Computed values

r2SCAN+rVV10 shifted to the HSE06 gap predicts that TlPuS2 (R-3m, no. 166) has a n(0) of 2.54, an optical permittivity ε_opt of 6.43, a real part of the complex refractive index at 589 nm of 2.72, a birefringence in the long-wavelength limit of 0.154, a birefringence Δn at 589 nm of 0.282 and a lowest photon energy with direct absorption coefficient α_dir ≥ 1 μm⁻¹ of 2.63 eV.
r2SCAN shifted to the HSE06 gap gives BaIrF6 (R-3) a n(0) of 1.61, an optical permittivity ε_opt of 2.59, a real part of the complex refractive index at 589 nm of 1.76, a birefringence in the long-wavelength limit of 0.019, a birefringence Δn at 589 nm of 0.100 and a lowest photon energy with direct absorption coefficient α_dir ≥ 1 μm⁻¹ of 2.19 eV.